Cu3Sr in Cmcm | r²SCAN | cell volume per atom 19.1 Å^3/atom
Ga6PdRu5 in Immm | r²SCAN | theoretical density 10.50 g/cm³ | formation energy ΔEcp relative to the most competing phases 1 meV/atom | cohesion energy 4.80 eV/atom | density of states at the Fermi energy 0.45 per eV per atom
V3ScMn2Mg8LiO15 in Cm | r2SCAN+U | formation energy ΔEcp relative to the most competing phases 41 meV/atom
Ni9Hf2Ge in P4/mmm | r²SCAN | bulk modulus B 202 GPa